DFT results

TaS2, sheet, +2.4% uniaxial strain in its plane, at right angles to a shortest lattice vector
functional: DFT-r2SCAN
work function: 6.1 eV

Pb5HgS6 (C2/m, monoclinic)
functional: DFT-r2SCAN
remark: doubtful
hole mass (harmonic mean over directions): 0.475 m_e

YbIn2O4 (C2/m, monoclinic)
functional: DFT-r2SCAN
mean distance from the In site to its 5 nearest neighbours: 2.145 Å

MnHg3Se4 (P-43m, cubic)
functional: DFT (LDA)
formation energy: -0.2 eV/atom

BaGaO3 (Pm-3m, cubic)
functional: DFT (LDA)
volume: 12 Å³/atom

In3GaTeS3 (Pm, monoclinic)
functional: r2SCANh
theoretical smallest direct gap: 2.088 eV

Ti3Cu2In3 (P-62m, hexagonal), +1.6% biaxial strain parallel to (0001), zero out-of-plane strain
functional: rVV10
density of states within about 0.2 eV of the Fermi level: 0.902 states/eV per atom
spin polarisation near the Fermi level: -16.17 %
largest spin moment on one atom: 0.117 μB
energy relative to the unstrained cell: 6.367 meV/atom
mean in-plane stress, positive in tension: 3.419 GPa

EuAgTeF (P4/nmm)
functional: mBEEF
largest spin moment on one atom: 6.762 μB